DFT results

Calculations on ordered Cd0.8Zn0.2S(100) (Imm2) (4.0 Å film) with PBEsol yield a calculated smallest direct gap of 2.200 eV.
Calculations on the (010) surface of PtNi5Al6 (Cmmm) (12.3 Å film) with EAM (force field) yield a surface energy of 1.03 J/m².
Calculations on the point defect Rh_Pt (site 3 of 3) in a sheet of VPt3S2Se6 (11.1% Rh) with HSE06 yield an electron affinity of 5.62 eV.
Calculations on the neutral point defect S_i in Mg2Pb5S7 (C2/m) (42-atom cell) with r2SCANh yield a calculated widest gap near the Fermi level of 0.914 eV and a calculated gap between filled and empty levels of 0.914 eV.
With PBEsol, we obtain for the (100) surface of VPd (Pnma) (9.2 Å film) a calculated band gap of 0.00 eV.
With HSE06, we obtain for K2N2F (P-1) a density of states within about 0.4 eV of the Fermi level of 0.326 states/eV per atom.
With HISS, we obtain for a (110)-oriented slab of MoNi2Zn (about 7 Å thick, with Ti for the outermost Mo) a work function of 4.06 eV.
Calculations on Sn2PtSe6 (P-31m) with rev-vdW-DF2 yield a bulk modulus of 32 GPa.
With r2SCAN+rVV10, we obtain for Mn2FePtPd8 (Cm) a net magnetic moment of 1.20 μB per atom.
Calculations on columbite-type SnO2(110) (3.7 Å film) with BEEF-vdW (remark: doubtful: it includes the strain energy of another functional's geometry) yield a surface energy of 1.23 J/m².
Calculations on MgLi2SiS4 (I-42m) with HSE06 yield a formation energy of -1.26 eV per atom.
With HSE06, we obtain for the neutral point defect V_Ga (site 2 of 2) in HgGa2S2Se2 (C2) (35-atom cell, from the pure elements) (remark: doubtful: it includes the strain energy of another functional's geometry) a formation energy of 3.99 eV.